Computed values

| Crystal | Space group | Case | Theory | Remark | Result |
|---|---|---|---|---|---|
| trigonal CsSrSbBr6 | P312 | (11-20) face, film thickness 15.2 Å | DFT-r2SCAN | - | average nearest-neighbor distance 2.883 Å; separation of the film's two opposite outermost atomic planes 13.80 Å; minimum distance between any two atoms 2.514 Å |
| trigonal Cd3HgTe4 | P3m1 | (11-20) face, film thickness 9.2 Å | DFT-r2SCAN | - | ionization energy 5.56 eV |
| Ta3Nb5P8 | Amm2 | Ti substituting for Nb (site 3 of 4), 1 in 10 | vdW-DF | doubtful: it includes the strain energy of another functional's geometry | substitution energy -0.19 eV |
| WMo3S2Te6 | Pm | neutral Mo vacancy (site 1 of 3), 24-atom cell | r²SCAN+D3(BJ) | - | density of states within about 0.4 eV of the Fermi energy 0.381 states/eV per atom |
| monoclinic Ag5Al6 | C2/m | - | EAM (force field) | - | compression modulus 99 GPa |
| monoclinic Cs2Ga2As2O | C2/m | (110) face, film thickness 3.8 Å | MACE-MPA-0 (machine-learned potential) | - | surface energy 0.28 J/m2 |
| orthorhombic V2Ru5Ir | Amm2 | neutral missing Ir atom, 32-atom supercell, elemental reference states | PET-OMAD-S (machine-learned potential) | - | energy of formation 3.23 eV |
| cubic TiCu5 | F-43m | - | r²SCAN+rVV10 | - | density of states within about 0.4 eV of the Fermi energy 0.557 states/eV per atom |
| orthorhombic Ca2Zn3Ge | Pmc21 | (110) face, film thickness 3.8 Å | PET-OMAD-S (machine-learned potential) | - | surface energy 1.10 J/m2 |
| orthorhombic Zr3SiC | Cmcm | - | DFT-PBEsol | - | ΔE_f -0.88 eV/atom |
| Pd2NiZn | P4/mmm | Cd substituting for Zn, 1 in 8 | DFT-r2SCAN | - | spin polarisation of the electronic states near the Fermi level -63.82 %; net spin magnetic moment per cell 6.755 μB; largest local spin magnetic moment μ_spin 0.812 μB |
| YZrGe | P4/nmm | (100) surface, 12.4 Å film | DFT-r2SCAN | - | work function Φ 3.51 eV |
| trigonal Sc3AsS2 | P-3m1 | - | PET-MAD-S 1.6 (machine-learned potential) | without LO-TO splitting | highest Γ-point phonon frequency 301 cm-1 |
| monoclinic WAl4 | Cm | Pb dopant on an Al site (site 4 of 7), site fraction 1/24 | DFT-r2SCAN | - | a-axis lattice constant 5.264 Å; b-axis length 17.88 Å; c lattice constant 5.249 Å; mean dopant-site bond length (CN = 10) 2.917 Å; change in cell volume per atom 2.370 % |
| NpS | Fm-3m | (001) surface, 8.1 Å film | HISS | doubtful: this k-mesh is coarse for a metal | work function Φ 1.99 eV |
| NbRh2Zn | I4/mmm | (100) surface, 4.0 Å film | r²SCAN+D3(BJ)-ATM | - | work function Φ 4.66 eV |